Calculated properties

formula & space group & system & method & remark & ionization energy [eV] \\
\hline
GaAlPSb & - & (11-20) film, about 8 Å thick (on the ordered crystal's own axes), with N for the outermost Sb & PBE+D3(BJ) & - & 5.24 \\
trigonal YAlO$_3$ & #156 & (11$\bar{2}$0) face, film thickness 5.0 Å & PBEsol & - & 6.10 \\
monoclinic Ga$_2$AsP & #8 & (010) face, film thickness 17.6 Å & PBE+D3(BJ) & - & 5.04 \\
BiSnSbTe$_4$ & - & sheet & HSE06 & - & 5.06 \\
rhombohedral CdP$_2$SnS$_6$ & #148 & sheet, 1 monolayer & LDA & - & 5.81 \\
orthorhombic PtGeSe & #29 & (100) face, film thickness 6.0 Å & PBEsol & - & 5.54 \\
orthorhombic Al$_4$InSb$_5$ & #44 & (100) face, film thickness 4.5 Å & PBE & - & 5.07 \\
trigonal Cd$_3$S$_2$Te & #164 & (11$\bar{2}$0) face, film thickness 8.0 Å & PBE & - & 5.07 \\
rhombohedral GaInSe$_2$ & #160 & sheet, N = 2 layers & HSE06@PBE & doubtful & 5.76 \\
Sb$_2$Ge$_3$O$_9$ & - & sheet & PBEsol+D3 & - & 6.11 \\
trigonal AlGaCu$_2$O$_4$ & #164 & (10$\bar{1}$0) face, film thickness 12.6 Å & HSE03 & - & 5.65 \\
3C-SiC & - & (110) face, hydrogen-terminated film, 4.6 Å thick & HSE06 & - & 5.91 \\
tetragonal SnMg$_2$SiN$_4$ & #82 & (100) face, film thickness 11.8 Å & PBE+D3 & - & 5.02 \\
MoWTe4 & - & sheet & r²SCAN & - & 4.95 \\
monoclinic GaCuSSe & #9 & (010) face, film thickness 7.7 Å & PBE & - & 5.23 \\
monoclinic SnPb$_2$S$_3$ & #11 & (010) face, film thickness 8.4 Å & optB86b-vdW & - & 4.80 \\
Ge2BiSbTe5 & Cm & (010) surface, 12.3 Å film & LDA & - & 4.87 \\
LiSiNO & Pca21 & (100) surface, 10.5 Å film & PBE & - & 5.96 \\
monoclinic AlNbO4 & C2/m & (100) surface, 5.8 Å film & r²SCAN & - & 7.93 \\
trigonal Hg$_3$S$_2$Te & #156 & (11$\bar{2}$0) face, film thickness 8.8 Å & PBE+D3(BJ) & - & 5.27 \\
M-NbYO$_4$ & - & (110) face, film thickness 9.5 Å & PBEsol & - & 5.34 \\
trigonal PtPBr & #156 & sheet, N = 3 layers & LDA & - & 5.35 \\
trigonal AlInScN$_3$ & #156 & (11$\bar{2}$0) face, film thickness 9.4 Å & PBEsol & - & 4.24 \\
orthorhombic Zn$_2$SiO$_4$ & #55 & (010) face, film thickness 9.4 Å & PBEsol & - & 5.68 \\